[r2SCAN] AlAsC2Ta4 (P-6m2): plasma frequency = 4.59 eV, rms Fermi velocity = 5.97 ×10⁵ m/s, resistivity times mean free path = 15.1 ×10⁻¹⁶ Ω m², lowest plasma frequency = 2.19 eV, highest plasma frequency = 5.40 eV, resistivity times mean free path along best axis = 10.9 ×10⁻¹⁶ Ω m²
[r2SCAN] Co2MnPt8 (C2/m): log moment slope with log volume = 0.38, hydrostatic bulk modulus = 224 GPa
[r2SCAN] Ga3Pt4Sr2Zr (P-4m2): states at the Fermi level = 0.67 per eV per atom
[r2SCAN] MoRh (P4/mmm): permittivity at 633 nm (ε1) = -4.5, permittivity at 633 nm (ε2) = 44
[r2SCAN] Pd2SnY2 (Cmmm): states at the Fermi level = 0.44 per eV per atom
[r²SCAN+rVV10] MgNa2Te6Zr2 (C2/m): nearest neighbours (Zr–Te) = 2.91 Å, nearest neighbours (Mg–Te) = 2.96 Å, nearest neighbours (Na–Te) = 3.15 Å
[r2SCAN] Ag3GaPd6 (P2_1/m): field gradient Vzz (Ga) = 2.59 ×10²¹ V/m², field gradient's asymmetry (Ga) = 0.79, quadrupole coupling size (Ga) = 10.7 MHz, highest NQR line (Ga) = 5.88 MHz
[r2SCAN] CaFeAl4 (Pmma): elastic constant (C44) = 73.5 GPa, elastic constant (C55) = 50.5 GPa, elastic constant (C66) = 90.0 GPa
[r2SCAN] RbScHBP2O9 (P-1): elastic constant (C44) = 40.6 GPa, elastic constant (C55) = 39.7 GPa, elastic constant (C66) = 49.4 GPa, elastic constant (C14) = -12.7 GPa, elastic constant (C15) = -1.2 GPa, elastic constant (C16) = -0.6 GPa
[r²SCAN+rVV10] Ac2Cs2PaSe6 (C2/m): mean Bader basin volume (Cs) = 40.2 Å³, mean Bader basin volume (Ac) = 26.3 Å³, mean Bader basin volume (Pa) = 21.8 Å³, mean Bader basin volume (Se) = 41.9 Å³
[r2SCAN] As2CeCu (P4/nmm): calculated band gap = 0.00 eV
[HSE06] O3RbTc (P-1): calculated band gap = 2.56 eV
[r2SCAN] ordered In0.25Ga0.5Al0.25 (Pmmm): field gradient Vzz (In) = -7.05 ×10²¹ V/m², field gradient's asymmetry (In) = 0.38, quadrupole coupling size (In) = 132 MHz, highest NQR line (In) = 21.7 MHz, field gradient Vzz (Ga) = -1.67 ×10²¹ V/m², field gradient's asymmetry (Ga) = 0.55
[r²SCAN+rVV10] AsSb2Sn6Te3 (C2/m): elastic constant (C44) = 29.1 GPa, elastic constant (C55) = 28.8 GPa, elastic constant (C66) = 22.5 GPa, elastic constant (C15) = -13.0 GPa, elastic constant (C25) = 9.9 GPa, elastic constant (C35) = -0.2 GPa
[r2SCAN] ordered HfGa0.5Al2.5 (Pbam): nearest neighbours (Al–Al) = 2.85 Å, nearest neighbours (Hf–Ga) = 2.85 Å
[r²SCAN+U] CaNpO6Zr (P-31c): energy above hull = 88 meV/atom, density = 5.91 g/cm³